DFT results

DFT (r2SCAN) run on Y3MgAlS7 (space group P63) (remark: signs depend on the cell's orientation) finished: SHG coefficient d33 = -10.2 pm/V, SHG coefficient d31 = 0.42 pm/V
r2SCAN+U run on TiTa3O6 (space group R-3) (remark: without LO-TO splitting) finished: top zone-centre optical mode = 730 cm^-1